Formula; Space group; Method; Result
intermetallic SrScAu₂; P4/mmm, No. 123; r2SCAN; "average Sr Bader charge 1.32 e; average Sc Bader charge 1.65 e; average Au Bader charge -1.49 e"
FrPd₂S₃ (francium palladium sulfide); R-3m, No. 166; r²SCAN+rVV10; "average Fr Bader charge 0.82 e; average Pd Bader charge 0.39 e; average S Bader charge -0.53 e"
intermetallic TiNi₂Al₃; P4/mmm, No. 123; r2SCAN; "average Ti Bader charge 0.75 e; average Ni Bader charge -1.99 e; average Al Bader charge 1.07 e"
CaAl7; Fm-3m; r2SCAN; "average Ca Bader charge 1.08 e; average Al Bader charge -0.15 e"
Na₂CaPaS₄ (sodium calcium protactinium sulfide); P2/m, No. 10; r2SCAN; "average Na Bader charge 0.87 e; average Ca Bader charge 1.52 e; average Pa Bader charge 2.23 e; average S Bader charge -1.37 e"
Tl₃Y₂AcTe₆ (thallium yttrium actinium telluride); C2/m, No. 12; r²SCAN+rVV10; "average Tl Bader charge 0.49 e; average Y Bader charge 1.86 e; average Ac Bader charge 1.89 e; average Te Bader charge -1.18 e"
HfMnSi (hafnium manganese silicide); Pnma, No. 62; r2SCAN; "average Hf Bader charge 1.45 e; average Mn Bader charge 0.05 e; average Si Bader charge -1.50 e"
Hg(OH)F; P212121; r2SCAN; "average Hg Bader charge 1.18 e; average O Bader charge -1.08 e; average H Bader charge 0.66 e; average F Bader charge -0.76 e"
Pb5As3O9Cl; P63/m; r2SCAN; "average Pb Bader charge 1.39 e; average As Bader charge 1.68 e; average O Bader charge -1.25 e; average Cl Bader charge -0.74 e"
Y₃Ni₁₃B₂ (yttrium nickel boride); P6/mmm, No. 191; r2SCAN; "average Y Bader charge 1.72 e; average Ni Bader charge -0.34 e; average B Bader charge -0.34 e"
Ta₂Sc₄C₃S₃; C2/c, No. 15; r2SCAN; "average Sc Bader charge 1.69 e; average Ta Bader charge 1.80 e; average C Bader charge -2.09 e; average S Bader charge -1.37 e"
Tl₂CdUS₄ (thallium cadmium uranium sulfide); P2/m, No. 10; r²SCAN+rVV10; "average Tl Bader charge 0.60 e; average Cd Bader charge 1.00 e; average U Bader charge 2.10 e; average S Bader charge -1.07 e"
Pd₄Ge (palladium germanide); P-1, No. 2; r2SCAN; "average Pd Bader charge -0.14 e; average Ge Bader charge 0.58 e"
intermetallic LaPtIn₆; P4/mmm, No. 123; r2SCAN; "average La Bader charge 1.45 e; average Pt Bader charge -1.33 e; average In Bader charge -0.02 e"
Dy2CuB8O16; P21/c; r²SCAN+U; "average Dy Bader charge 2.32 e; average Cu Bader charge 1.30 e; average B Bader charge 2.44 e; average O Bader charge -1.59 e"
Ba2FeNbO6; P63/mmc; r²SCAN+U; "average Ba Bader charge 1.60 e; average Fe Bader charge 1.87 e; average Nb Bader charge 2.83 e; average O Bader charge -1.32 e"
Ca₂Ag₃InGe₄ (calcium silver indium germanide); P-4m2, No. 115; r2SCAN; "average Ca Bader charge 1.45 e; average Ag Bader charge -0.45 e; average In Bader charge 0.36 e; average Ge Bader charge -0.48 e"
HfGe₂ (hafnium germanide); Cmcm, No. 63; r2SCAN; "average Hf Bader charge 1.52 e; average Ge Bader charge -0.76 e"
CsLiSnSe₂ (cesium lithium tin selenide); C2/m, No. 12; r²SCAN+rVV10; "average Cs Bader charge 0.78 e; average Li Bader charge 0.87 e; average Sn Bader charge 0.75 e; average Se Bader charge -1.20 e"
Sr₂Pt₄BiSb₃ (strontium platinum bismuth antimonide); P-4m2, No. 115; r2SCAN; "average Sr Bader charge 1.46 e; average Pt Bader charge -1.04 e; average Bi Bader charge 0.40 e; average Sb Bader charge 0.29 e"
C₁₆H₂₄Br₂N₄O₂S₂; P-1, No. 2; r²SCAN+rVV10; "average C Bader charge 0.18 e; average H Bader charge 0.24 e; average O Bader charge -1.23 e; average N Bader charge -1.33 e; average S Bader charge 0.32 e; average Br Bader charge -0.73 e"
CsRb₂Cu₂Cl₆ (cesium rubidium copper chloride); C2/m, No. 12; r²SCAN+U+rVV10; "average Cs Bader charge 0.87 e; average Rb Bader charge 0.87 e; average Cu Bader charge 0.79 e; average Cl Bader charge -0.70 e"
CsCd₄As₃ (cesium cadmium arsenide); P4/mmm, No. 123; r²SCAN+rVV10; "average Cs Bader charge 0.77 e; average Cd Bader charge 0.50 e; average As Bader charge -0.92 e"
PtKS₂O₉; P-1, No. 2; r2SCAN; "average K Bader charge 0.92 e; average Pt Bader charge 1.39 e; average S Bader charge 4.00 e; average O Bader charge -1.14 e"